Simulation summary

crystal  method  remark  segregation energy from its most stable site in bulk Mo (negative if bound) [eV]
H diffusion along the Σ13 symmetric tilt grain boundary of bcc Mo with boundary plane (431) and tilt axis [$\bar{1}$11]  RPBE  the same calculation in r2SCAN missed its lab check  -0.73